* antipolar Pbca phase of HfO2 with In and Ta substituted on 12.5% and 12.5% of the cation sites, respectively, fully relaxed, single Hf24In4Ta4O64 SQS: r²SCAN (remark: not checked against measurements) E − E_Pca2_1 -12.6 meV per formula unit
* 3C-SiC (space group F-43m), As on C's site, charge +1, no free-carrier scattering, 1e20 defects/cm³, 300 K, relaxation-time approximation: PBEsol (partly with r²SCAN force constants) + T-matrix and Boltzmann transport (remark: the same calculation in r2SCAN missed its lab check on dopants that give free carriers; the defect's scattering is probably a little low; may not be converged in the phonon mesh) cut-off frequency below which phonon modes account for 50% of the lattice heat conduction 2.6 THz, phonon mean free path at 50% cumulative thermal conductivity 980 nm
* second intermediate in the aqueous cleavage of the Si-O bond of Si(OH)3-OZr(OH)3 (a cluster model of a silicate of Zr) by OH⁻, 3 further explicit waters, etchant at 1 mol/L, associative path; at this point: adduct: B3LYP-D4/C-PCM r(Si–O_leaving) 1.860 angstrom
* (-111)-oriented monoclinic HfO2 after surface hydroxylation (2.3 × 10¹⁴ terminal and 2.3 × 10¹⁴ bridging OH groups/cm²), C atom (bonded to H, C and N; one of 2 alike) of intact adsorbed 1,3-dimethylimidazol-2-ylidene, θ = 0.76 nm⁻²: r²SCAN ΔSCF on r²SCAN+rVV10 geometries (remark: not checked against measurements) core-level C 1s binding-energy shift (relative to C bonded to H, C and N in gaseous IMe) 0.40 eV, initial-state part of the C 1s shift (relative to C bonded to H, C and N in gaseous IMe) 1.40 eV, final-state (screening) part of the C 1s shift (relative to C bonded to H, C and N in gaseous IMe) -1.00 eV